First-principles data

We ran PBE0 on C on O's site next to a vacancy of O in alpha-quartz SiO2 [P3221] (remark: C_O–v_O(0) has rearranged away from the named sites) and found that its binding energy (positive if they attract) (C_O(0) + v_O(0) → C_O–v_O(0)) is 0.99 eV.